DFT results

Crystal  Space group  System  Method  Surface energy σ [J/m²]  experiment
alpha-CuV2O6  P-1  (01-1) surface  r²SCAN+U+rVV10  0.86  -
S1 Se1 Ti1  #74  (211) facet  r²SCAN  0.54  -
ZrPtGe  F-43m  (110) surface  r²SCAN  2.08  -
Zr4Ge4Sb3As  P4mm  (001) surface  r²SCAN  0.77  -
C1 Hf1 Mg1 N2 Zr1  #156  (01-12) facet  r²SCAN  1.42  -
WAl2C3  Cmc21  (010) surface  r²SCAN  2.06  -
CrB-type tantalum monoboride  -  (041) facet  GGA-PBEsol  3.86  -
Ni1 O8 Os1 Sr4  #65  (100) facet  r²SCAN  0.88  -
SrLaGaO4 (strontium lanthanum gallate)  #63  (130) facet  r²SCAN  1.16  -
clinopyroxene MgGeO3  C2/c  (110) surface  r²SCAN  1.02  -
LaLuSe3  Cmcm  (011) surface  r²SCAN+rVV10  0.72  -
AlO(OH)  Pmn21  (010) surface  r²SCAN  0.64  AlO(OH) (boehmite, Cmcm): mean surface energy = 0.5 J/m² (surface enthalpy)
Cu6 O8 Sn1  #225  (110) facet  r²SCAN+U  0.96  -
Cd1 S3 Sr2  #164  (01-12) facet  r²SCAN+rVV10  0.52  -
cubic PbTiO3  Pm-3m  (310) surface  r²SCAN  0.91  -
K1 Mo1 Pb12 S14  #148  (01-12) facet  r²SCAN  0.30  -